Ca4In2O(001) slab (#141), 6.8-Å-thick slab by LDA (remark: doubtful: it includes the strain energy of another functional's geometry) → surface energy 0.82 J/m2
Mg3AuZn2(110) slab (#123), 7.0-Å-thick slab by PET-OMat-S (machine-learned potential) → surface energy 0.68 J/m2